B2GP-PLYP-D3(BJ)//ωB97X-D3(BJ) predicts that the gas-phase dissociative electron attachment e⁻ + SiCpCl → SiCl + Cp⁻ (remark: not checked against measurements) has a thermochemical threshold energy at 0 K of 1.39 eV.
r2SCAN-D4//ωB97X-D3(BJ) predicts that the gas-phase EI fragmentation OsI2 + e⁻ → [OsI]⁺ + I + 2e⁻ (remark: not checked against measurements; includes a large, rough spin-orbit shift) has a thermochemical threshold energy at 0 K of 11.18 eV.